We ran PBE+D3(BJ) on a 2D form of 4H(b)-TaSe<sub>2</sub> (1 ML) and found that its work function Φ is 4.62 eV.

We ran r2SCAN on a lead atom occupying a molybdenum lattice site in tetragonal WMoGeSi<sub>3</sub> (P4mm) (1 out of 4) and found that its electronic DOS in a window of about ±0.4 eV centered on the Fermi energy is 0.314 states/eV per atom.

When a (110)-oriented surface of cubic intermetallic TaNb<sub>3</sub> (Fm-3m) (film 4.7 angstroms in thickness) is calculated with PBE, the work function Φ is 4.44 eV.

We ran WC on the (0001) surface of SnGe (P-6m2) (21.1 Å film, hydrogen-capped) and found that its electronic DOS in a window of about ±0.2 eV centered on the Fermi energy is 0.028 states/eV per atom.

We ran PBEsol on a (010)-oriented surface of orthorhombic Au<sub>2</sub>O<sub>3</sub> (gold oxide) (Fdd2) (film 6.4 angstroms in thickness) and found that its VBM depth below vacuum is 6.55 eV.

We ran revPBE+D3(BJ) on a (110)-oriented surface of tetragonal SrCaPCl (P4/mmm) (film 15.2 angstroms in thickness) (remark: doubtful: it includes the strain energy of another functional's geometry) and found that its surface energy γ is 0.55 J m-2.

We ran PBEsol on RuPt3Ni2 (C2/m) and found that its mean interatomic distance between platinum and its 12 nearest neighbouring atoms is 2.668 Å.

When a (100)-oriented surface of orthorhombic intermetallic TiMo (Cmmm) (film 9.4 angstroms in thickness) is calculated with r2SCAN, the electronic DOS in a window of about ±0.2 eV centered on the Fermi energy is 1.209 states/eV per atom.

We ran r²SCAN+D4 on a (110)-oriented surface of tetragonal Mg<sub>3</sub>ZnO<sub>4</sub> (magnesium zinc oxide) (P4/mmm) (film 10.6 angstroms in thickness) and found that its calculated band gap is 3.08 eV.

When Li substituting for Cd in CdZnTe2 (P3m1) (under -0.5% of biaxial strain in the (0001) plane, 25% Li) is calculated with PBE, the length of lattice vector a is 4.474 Å, the lattice parameter c is 7.444 Å, the doped-site bond distance d<sub>avg</sub>, averaged over the 4 nearest neighbours is 2.721 Å and the lattice volume change on a per-atom basis is -0.785 %.

When a (11-20)-oriented surface of rhombohedral intermetallic AgCuAl<sub>2</sub> (R3m) (film 4.3 angstroms in thickness) is calculated with MACE-MPA-0 (machine-learned potential), the surface energy γ is 0.96 J m-2.

We ran rev-vdW-DF2 on a 2D form of 1T-TiSe<sub>2</sub> (1 ML) and found that its electronic DOS in a window of about ±0.2 eV centered on the Fermi energy is 0.335 states/eV per atom.